{"compound": "interstitial H in amorphous In-Ga-Zn oxide (In:Ga:Zn = 3:1:1)", "system": "mean over sites", "method": "HISS", "remark": "a learned potential made the glass; not checked against measurements; some of its traps are shallow in r2SCAN, and may ionise in a larger cell", "energy as a hydroxyl beside two trapped electrons less that as a hydride (charge -1) [eV]": -0.24}
{"compound": "zinc-blende boron arsenide", "system": "tin incorporated on the boron sublattice, charge state +1, free-carrier scattering neglected, defect concentration 1 × 10²⁰ cm⁻³", "method": "HSE06 (partly with r2SCAN force constants) + T-matrix and Boltzmann transport", "remark": "the same calculation in r2SCAN missed its lab check on dopants that give free carriers; from a small supercell, whose images affect the defect strongly", "reduction of the lattice thermal conductivity at 300 K [%]": 91, "added thermal resistivity at 300 K [m K/kW]": 6.2}
{"compound": "gaseous AlMe3(AsH3)", "system": "name: (arsine)trimethylaluminium", "method": "binary-encounter-Bethe (BEB) theory on Hartree-Fock orbitals with an ωB97M-V threshold", "remark": "not checked against measurements", "electron-impact ionization rate coefficient (Maxwellian electrons, kT = 2 eV) [m³/s]": 5.8e-16, "electron-impact ionization rate coefficient (Maxwellian electrons, kT = 3 eV) [m³/s]": 4.4e-15, "electron-impact ionization rate coefficient (Maxwellian electrons, kT = 5 eV) [m³/s]": 2.7e-14, "electron-impact ionization rate coefficient (Maxwellian electrons, kT = 10 eV) [m³/s]": 1.3e-13}
{"compound": "atomic Cl adsorbed on amorphous HfO2 with 6.7 F per nm²", "system": "coverage 0.84 per nm²", "method": "r2SCAN+rVV10", "remark": "not checked against measurements; one small patch, and a learned potential made the glass; the surface is metastable, as it has a lower form", "adsorption energy (negative if bound) [eV]": -1.40, "adsorption energy (against half a free Cl2 molecule) [eV]": -0.09}
{"compound": "aqueous cleavage of the Si-O bond of Si(CH(CH3)2)(OH)2-OSiH3 (a cluster model of a low-k film or a silane's monolayer) by water (helped by H3PO4)", "system": "associative pathway, 3 additional explicit waters, etchant concentration 1 mol/L", "method": "r2SCAN-D4/SMD//B3LYP-D4", "remark": "this method missed its lab check; in ωB97M-V/SMD it lies below a neighboring minimum, so is no barrier from that side", "Gibbs energy of the second transition state relative to the separated reactants (Si-O breaks and H transfer, 25 °C) [kJ/mol]": 81.8}
{"compound": "clean (110) surface of molybdenum", "system": "reaction Mo(NMe2)4 → C8H23MoN4* + H* (by C-H scission; Mo(NMe2)4 = tetrakis(dimethylamido)molybdenum), 1.12 nm² periodic slab, gas held at 10 Pa", "method": "transition-state theory on r2SCAN+rVV10", "remark": "this method missed its lab check on sticking probabilities; other bonds change too; the adsorbed molecule has a nearly broken bond; with estimated vibrations", "Arrhenius activation energy of the reaction from the adsorbed state (250 °C) [eV]": 0.32, "log10 of the prefactor of the reaction from the adsorbed state in s⁻¹ (250 °C)": 13.0, "log10 of the rate constant of the reaction from the adsorbed state in s⁻¹ (250 °C)": 9.9}
{"compound": "InCl3(CO) → InCl3 + CO (gas phase)", "method": "ωB97M-V//ωB97X-D3(BJ)", "remark": "not checked against measurements", "bond dissociation energy at 0 K [eV]": 0.34}
{"compound": "gas-phase ion-pair formation e⁻ + HfCpCl3 → HfCl3⁺ + Cp⁻ + e⁻", "method": "ωB97M-V//ωB97X-D3(BJ)", "remark": "not checked against measurements", "thermochemical threshold energy at 0 K [eV]": 10.55}
{"compound": "the reaction Co(iPr-dad)2(g) + 3/2 Si2Cl6(g) → CoSi(s) + 2 SiCl2(g) + 2 CH3CN(g) + 3/2 C2H4(g) + 9/2 C2H2(g) + 5 HCl(g) + 2 NH3(g)", "system": "iPr-dad: 1,4-diisopropyl-1,4-diazabutadiene", "method": "optB88-vdW//rev-vdW-DF2", "remark": "this method missed its lab check, putting depositions too far uphill", "electronic reaction energy [eV]": 20.09, "reaction free energy with each gas at 1 bar (200 °C) [eV]": 7.60, "reaction free energy with each gas at 1 bar (300 °C) [eV]": 5.31, "reaction free energy with each gas at 1 bar (400 °C) [eV]": 3.02}
{"compound": "Li3Tl", "space_group": "Fm-3m", "system": "cell and coordinates from the r²SCAN meta-GGA", "method": "r2SCAN with spin–orbit coupling + Boltzmann transport with a constant mean free path", "remark": "the same calculation in r2SCAN missed its lab check", "apparent carrier density from the size of the mean Hall coefficient at 295 K [×10²² cm⁻³]": 9.97, "Hall mobility at 295 K per nm of mean free path [cm²/(V s)]": 0.566}
{"compound": "β-silicon nitride", "space_group": "P6_3/m", "system": "sulfur incorporated on the nitrogen sublattice, charge -2, spin 1/2, on the N site with 3 Si at a mean 1.74 Å, about C1 symmetry, nucleus: N with 3 Si at 1.71 to 1.80 Å, 1.8 Å from the atom with the most spin", "method": "DD-PBE0 on HSE06 geometries", "remark": "this charge is never the stable one", "isotropic ¹⁴N hyperfine coupling a [MHz]": 44.5, "axial ¹⁴N hyperfine coupling b (A∥ = a + 2b) [MHz]": 3.04, "quadrupole coupling eQVzz/h of ¹⁴N [MHz]": -2.38, "net spin on the atom (in its Voronoi cell) [electrons]": 0.076}
{"compound": "dissociation of adsorbed Rh(C2H4) into adsorbed Rh and adsorbed C2H4 on the mixed Al/Rh-terminated RhAl(110) surface", "method": "RPBE//rev-vdW-DF2", "activation barrier from the adsorbed reactant [eV]": 0.86}
{"compound": "a-Ga-Zn-O (cation ratio Ga:Zn = 1:2)", "system": "Ga atom (neighbours O at 1.88, 1.89, 1.94 and 2.30 Å; H at 1.66 Å; nearest metal Zn at 2.96 Å; 1.66 Å from the defect) at an O vacancy holding one H (charge 0; as H on metal; the missing O was bonded to 2 Ga and 1 Zn; nearest metals Zn at 1.9 Å, Ga at 2.0 Å, Ga at 2.0 Å, Zn at 2.5 Å and Ga at 3.3 Å)", "method": "r²SCAN", "remark": "a learned potential made the glass; it may ionize in a larger cell; this form is never the stable one in HSE06", "net s spin on the atom (in its PAW sphere) [electrons]": 0.021, "net p spin on the atom (in its PAW sphere) [electrons]": 0.019, "net d spin on the atom (in its PAW sphere) [electrons]": 0.002}
{"compound": "4H-SiC", "space_group": "P63mc", "system": "C on Si's site next to O on C's site, 4H polytype, charge +2, Cs symmetry, local vibrational mode: the highest of 2", "method": "HSE06 at r2SCAN's lattice", "harmonic wavenumber [cm-1]": 1045}
{"compound": "the reaction CF* → C* + F* on Rh(111)", "method": "harmonic transition-state theory on rev-vdW-DF2", "remark": "this method missed its lab check on barriers", "log10 of the forward rate constant in s⁻¹ (200 °C)": -2.4, "log10 of the forward rate constant in s⁻¹ (300 °C)": 0.3, "log10 of the forward rate constant in s⁻¹ (400 °C)": 2.2, "log10 of the backward rate constant in s⁻¹ (300 °C, per site at unit coverages)": 3.5}
{"compound": "C11b MoSi2(110) / Si-terminated fluorite NiSi2(111) junction", "system": "from bottom to top, 3:4 cell coincidence, strain no more than 1.5%, close-packed rows aligned", "method": "r²SCAN", "remark": "this method missed its lab check; an idealized interface; a lower structure may exist", "work of adhesion (between the lower MoSi2 and the upper NiSi2) [J/m²]": 2.10}
{"compound": "beta-Ga2O3", "space_group": "C2/m", "system": "C on O's site next to Zr on Ga's site, charge -1, at a 6-fold site of Ga and a 4-fold site of O, C1 symmetry", "method": "PBEsol at r2SCAN's lattice", "mean distance from C to 2 Ga neighbours (for the defect's C) [Å]": 1.892}
{"compound": "the gas-phase reaction CoCp(CO)(PF3) → CoCp(PF3) + CO", "method": "r2SCAN-D4//PBE0-D3(BJ)", "remark": "this method missed its lab check", "bond dissociation enthalpy at 298 K [kJ/mol]": 202.8}
{"compound": "In,Ta-codoped polar orthorhombic ZrO2 (Pca2₁) with 6.25% In and 6.25% Ta on the cation sites", "system": "zero stress, one Zr28In2Ta2O64 special quasirandom structure (SQS)", "method": "GGA-PBEsol", "remark": "not checked against measurements", "calculated band gap (counting any defect levels) [eV]": 3.65}
{"compound": "gas-phase reaction Ir(CH2CHCHCH2)Cp → IrCp + CH2CHCHCH2", "method": "CCSD(T)//PBE0-D3(BJ)", "remark": "not checked against measurements", "reaction enthalpy at 298 K [kJ/mol]": 464.7}
{"compound": "a-InGaZnO4 obtained at a quenching rate of 270 K ps⁻¹", "system": "O atom (neighbours Ga at 1.86 Å (which has 4 O), In at 2.10 Å (5 O), In at 2.15 Å (5 O)), non-defective cell, melt-quench realization 1", "method": "HSE06 ΔSCF on r2SCAN geometries", "remark": "not checked against measurements; a learned potential made the glass", "core-level O 1s binding-energy shift (relative to its element's mean in the defect-free film) [eV]": -0.25}
{"compound": "rutile SnO2 (221)[1-10] symmetric tilt grain boundary", "method": "GGA-PBEsol", "remark": "from thin grains and few k-points, so it can be tenths of an eV off; the two grains' band edges are offset, which narrows the gap", "highest occupied level relative to the bulk valence band maximum [eV]": 0.19, "lowest empty level relative to the bulk conduction band minimum [eV]": -0.06}
{"compound": "bare Ge(100), with buckled dimers (p(2×2))", "system": "F atom (bonded to Ge of the surface; one of 3 alike) of reacted ClF3 (split into Cl (on Ge) and 3 × F (on Ge)), coverage 0.78 per nm²", "method": "PBEsol ΔSCF on r2SCAN+rVV10 geometries", "remark": "not checked against measurements; other products may be lower", "core-level F 1s binding-energy shift (relative to F bonded to Cl in gaseous ClF3, the mean over its unlike such atoms) [eV]": -4.39}
{"compound": "AlN (aluminum nitride)", "system": "molybdenum diffusing interstitially, path: the lowest for long-range travel within one plane, charge +2", "method": "r²SCAN", "remark": "the supercell may bias an open shell's anisotropy; not checked against measurements", "slope of the migration barrier with tensile biaxial strain in the (001) plane [meV/%]": 74, "slope of the migration barrier with tensile strain under uniaxial stress along [100] (minimum over orientations) [meV/%]": -27, "slope of the migration barrier with tensile strain under uniaxial stress along [100] (maximum over orientations) [meV/%]": 57}
{"compound": "amorphous SiO2 with 4.1 OH/nm²", "system": "tricarbonyl(2,3-dimethylbutadiene)ruthenium adsorbed on a full inhibitor layer of bis(dimethylamino)dimethylsilane (bound by SiMe2(NMe2)2 + H* → SiC4H12N* + C2H7N; 2.1 per nm²), 1.45 nm² periodic slab, gas held at 10 Pa", "method": "transition-state theory on HSE06-D3(BJ)//r2SCAN+rVV10", "remark": "not checked against measurements; one patch of a glass that a learned potential made; the slab has a lower form; with estimated vibrations", "log10 of the equilibrium fractional coverage by the intact molecule, ignoring reactions (250 °C)": -8.0}
{"compound": "WO(OH)2⁻ + O dissociation channel of isolated WO2(OH)2⁻", "method": "ωB97M-V//ωB97X-D3(BJ)", "remark": "not checked against measurements", "dissociation energy at 0 K [eV]": 7.11}
{"compound": "Sn replacing Si at a (110) twin boundary in NiSi (MnP-type)", "system": "1.47 at/nm² of solute", "method": "r2SCAN + Landauer transport", "remark": "this method missed its lab check on pure metals' clean boundaries; may not be converged", "specific resistance added to the clean boundary's [fΩ m²]": 0.12, "specific resistance [fΩ m²]": 1.29, "mean electron reflection probability [%]": 43.8, "Landauer conductance per area [×10¹⁵ S/m²]": 0.3400}
{"compound": "amorphous mixed oxide of indium, gallium and zinc in the atomic proportions 10:1:1", "system": "O atom (bonded to 2 In, 1 Ga and 1 Zn at 1.87 to 2.43 Å), non-defective cell, melt-quench realization 4", "method": "HSE06 on r2SCAN geometries", "remark": "such values missed their lab check; a learned potential made the glass", "quadrupole coupling C_Q of ¹⁷O [MHz]": 2.16}
{"compound": "Si2H6 on O-precovered Ru(0001) (11.8 O/nm²)", "system": "surface cell area 1.02 nm²", "method": "r2SCAN+rVV10//rev-vdW-DF2", "remark": "the same calculation in rev-vdW-DF2 missed its lab check on clean surfaces; it may split as it lands", "adsorption energy (negative if bound) [eV]": -0.74}
{"compound": "free pair of neutral rhodium and mercury atoms", "system": "most stable electronic state found", "method": "scalar-relativistic r2SCAN", "energy of the next electron configuration found above the lowest (1.2 Å apart) [eV]": 0.10, "energy of the next electron configuration found above the lowest (1.3 Å apart) [eV]": 0.52, "energy of the next electron configuration found above the lowest (1.4 Å apart) [eV]": 0.82, "energy of the next electron configuration found above the lowest (1.5 Å apart) [eV]": 0.83, "energy of the next electron configuration found above the lowest (1.6 Å apart) [eV]": 0.76, "energy of the next electron configuration found above the lowest (1.8 Å apart) [eV]": 0.50}
{"compound": "interstitial F in non-crystalline In-Zn oxide of metal ratio In:Zn = 1:3", "system": "charge -1, as a fluoride ion, with F bonded to In at 2.27 Å, Zn at 2.31 Å, Zn at 2.34 Å, In at 2.39 Å", "method": "r²SCAN", "remark": "a learned potential made the glass", "highest harmonic wavenumber of the defect's atoms, with the host held [cm-1]": 292, "Bader charge of that F [e]": -0.82}
{"compound": "normal spinel magnesium aluminum oxide", "system": "chromium incorporated on the magnesium sublattice, using elemental reference phases for the atomic chemical potentials", "method": "HSE06", "remark": "a hybrid suits this metal reservoir poorly; not checked against measurements", "formation energy with Fermi level in mid gap [eV]": 2.82, "most stable charge with Fermi level in mid gap [e]": 1, "formation energy with Fermi level at valence band top (charge +3) [eV]": -3.11, "formation energy with Fermi level at valence band top (charge +2) [eV]": -3.06, "formation energy with Fermi level at valence band top (charge +1) [eV]": -0.77, "formation energy with Fermi level at valence band top (charge 0) [eV]": 2.93}